{"formula": "MoO3-II", "sg": "P21/m", "xc": "r²SCAN+rVV10", "remark": "without LO-TO splitting", "top optical phonon [cm-1]": 1048, "experimental value": "MoO3 (Pnma): highest zone-centre phonon 996 cm⁻¹ (298 K, b_u Mo-O1 stretch, infrared spectroscopy)"}
{"formula": "Au3Cu", "sg": "Pm-3m", "case": "+2% biaxial strain in the (110) plane", "xc": "PBEsol", "remark": "without LO-TO splitting", "top optical phonon [cm-1]": 170}
{"formula": "ordered Cs0.5Rb0.5NaTiO3", "sg": "Amm2", "xc": "r2SCAN", "remark": "without LO-TO splitting", "top optical phonon [cm-1]": 810}
{"formula": "PtSe6Sn2", "sg": "P-31m", "case": "(0001) in-plane biaxial strain of +1.5%, no out-of-plane cell relaxation", "xc": "LDA", "remark": "without LO-TO splitting", "top optical phonon [cm-1]": 229}
{"formula": "ordered ZnS0.5Te0.5", "sg": "P3m1", "case": "-1.2% (11-20) biaxial strain", "xc": "r2SCAN", "remark": "without LO-TO splitting", "top optical phonon [cm-1]": 335}
{"formula": "ordered Si0.125Ge0.875", "sg": "P-4m2", "case": "uniaxially strained by -2% along [110]", "xc": "LDA", "remark": "without LO-TO splitting", "top optical phonon [cm-1]": 393}
{"formula": "Al4BAs4Sb", "sg": "R3m", "xc": "r2SCAN", "remark": "without LO-TO splitting", "top optical phonon [cm-1]": 623}
{"formula": "double perovskite Ba2ScNbO6", "sg": "Fm-3m", "xc": "MACE-MPA-0 (machine-learned potential)", "remark": "without LO-TO splitting", "top optical phonon [cm-1]": 760}